Calculated properties

| crystal | space group | system | theory | remark | result |
|---|---|---|---|---|---|
| pristine Ge(100) in the p(2×2) asymmetric-dimer structure | - | one impact of a neutral 15 eV Ar atom, incident along the normal, aimed at a point 0.1 Å from the middle of the widest gap between the top atoms, on a line that passes 1.88 Å from Ge 1.6 Å below the top and 0.26 Å from Ge 3.0 Å below the top, slab at 0 K, depths below the host's highest atom, negative above it | r2SCAN molecular dynamics | one trajectory, not a mean | depth z of the projectile 49.8 fs into the simulation 1.30 Å; depth z of the projectile 67.3 fs into the simulation 1.25 Å; depth z of the projectile 106.3 fs into the simulation 0.19 Å; depth z of the projectile 124.3 fs into the simulation -0.37 Å; depth z of the projectile 142.3 fs into the simulation -0.94 Å; depth z of the projectile 178.3 fs into the simulation -2.10 Å |
| wurtzite GaN | No. 186 | Si dopant on a Ga site neighboring a Fe dopant on a Ga site (Si_Ga–Fe_Ga), charge 0, C1 symmetry, local vibrational mode: the 8th highest of 8, in a phonon gap | r²SCAN | its lab check passed, but had no case like this | ω_harm 382 cm^-1; ω_harm (defect ²⁸Si → ³⁰Si) 377 cm^-1 |
| unfunctionalized TiN(100) | - | ordered monolayer of the alkyne C12H5F17 (R-C≡CH → RCC* + ½ H2, R = 1H,1H,2H,2H-perfluorodecyl), 3.2 molecules per nm², 2 per cell | r2SCAN+rVV10 on rev-vdW-DF2 geometries | not checked against measurements | SAM formation energy per molecule vs the unfunctionalized surface and gas-phase precursor (negative if exothermic) -1.29 eV; work function of the bare surface 2.79 eV |
| Sb_Ru in RuAl(110) (Al/Ru-terminated, site depth 2.1 Å) | - | - | BEEF-vdW on rescaled rev-vdW-DF2 geometries | the same calculation in rev-vdW-DF2 missed its lab check on pure metals | ΔE for host + SbH3(g) → host with Sb in place of one Ru + 3/2 H2(g) + Ru(s) -0.12 eV; solute segregation energy (zero at the corresponding site 4.2 Å deep, negative where this site is more stable) -0.56 eV |
| bilayer of GaSe-type Ga2SSe (S-Ga-Ga-Se from the bottom) on GaS in AbbA CbbC stacking | - | sites lettered from the bottom, anions in capitals, strained to a common lattice | HSE06 on r2SCAN+rVV10 geometries | not checked against measurements | E_VBM − E_vac (top-side vacuum, k at 0.14 of Γ→K) -6.211 eV; wavefunction weight on layer 1 from the bottom at the valence band edge E_v 51 %; wavefunction weight on layer 2 from the bottom at the valence band edge E_v 49 %; CBM at M vs. vacuum (top surface) -3.428 eV; wavefunction weight on layer 1 from the bottom at the conduction band edge E_c 74 %; wavefunction weight on layer 2 from the bottom at the conduction band edge E_c 26 % |
| amorphous indium gallium zinc oxide with an atomic ratio of In:Ga:Zn = 3:2:1 | - | O atom (neighbours Ga at 1.84 Å (which has 5 O), Ga at 1.87 Å (5 O), Zn at 1.94 Å (5 O); 2.4 Å from the defect) at interstitial H (charge -1; as H on metal; nearest metals In at 1.8 Å, Ga at 2.5 Å, Zn at 2.7 Å, In at 3.0 Å and Ga at 3.1 Å) | LAK ΔSCF on r2SCAN geometries | not checked against measurements; a learned potential made the glass; usually not the lowest form at this charge; without the cell's charged background, about 0.2 eV higher per unit of positive charge | O 1s binding energy relative to the average for oxygen in the defect-free film -0.50 eV |
| gaseous SiH3O | - | name: siloxy radical | G0W0@ωB97X-D3(BJ)//ωB97X-D3(BJ) | not checked against measurements | ionisation energy of occupied level 1, counted from the highest, degenerate levels grouped 11.8 eV; ionisation energy of occupied level 2, counted from the highest, degenerate levels grouped 12.4 eV; ionisation energy of occupied level 3, counted from the highest, degenerate levels grouped 13.0 eV; ionisation energy of occupied level 4, counted from the highest, degenerate levels grouped 13.4 eV; ionisation energy of occupied level 5, counted from the highest, degenerate levels grouped 13.9 eV; ionisation energy of occupied level 6, counted from the highest, degenerate levels grouped 14.0 eV |
| Ir(111), with a quarter layer of O in fcc hollows (2×2) | - | band of the bend of CH bonded to two C and Ru (mixed with the C-C stretch of CH bonded to two C and Ru; the highest in wavenumber of 6 such; 2 modes per cell) at the reacting site after the step RuCp2 → Ru(C5H5)* + C5H5*, 1.0 nm² cell | rev-vdW-DF2 | not checked against measurements; the product may have lower forms | infrared intensity per cell for polarization perpendicular to the surface 0.2 km/mol |
| surface reaction N2O_ads → N2_ads + O_ads on Mo(110) with 10.7 × 10¹⁴ cm⁻² of preadsorbed CO | - | 1.12 nm² cell | optB88-vdW//rev-vdW-DF2 | not checked against measurements; an adsorbed state may be short-lived; the layer rearranges into a higher form than its reference, and a lower one may exist | energy of reaction with all species adsorbed separately -2.51 eV |
| Si vacancy near the interface of a HfO2/SiO2 stack on Si(110) | - | 2.7 Å into the Si from interface 4, the lower (110) face of Si against SiO2, at a site bonded to 4 Si | TASK | one site in one model; the same calculation in HSE06 missed its lab check | thermodynamic transition level ε(-1/-2) relative to the Si valence band maximum 1.00 eV |
| an O vacancy with added N near the interface of amorphous Al2O3 on amorphous In3GaZn2O8 | - | 6.7 Å into the amorphous In3GaZn2O8 from interface 2 | HSE06 | one site in one model; the glass itself may hold the carrier; includes a wider rearrangement of the stack; an unsure charge correction; its depth differs with its charge; this method missed its lab check | E(+5/+4) − E_V, with E_V of amorphous In3GaZn2O8 0.77 eV |
| 4H-SiC | - | Be dopant on a Si site neighboring a B dopant on a Si site (Be_Si–B_Si), 4H polytype, charge 0, spin 1/2, on the hexagonal site of Si and the hexagonal site of Si, about C1 symmetry, nucleus: Si with 4 C at 1.86 to 1.93 Å, 1.86 Å from the atom with the most spin | HSE06 | the cell is far too small for this state; the isotropic part lacks core polarization | ²⁹Si principal hyperfine coupling constant (smallest in magnitude) 9.20 MHz; ²⁹Si A-tensor principal component of second-largest magnitude 11.7 MHz; largest-magnitude principal value of the ²⁹Si hyperfine tensor 12.3 MHz |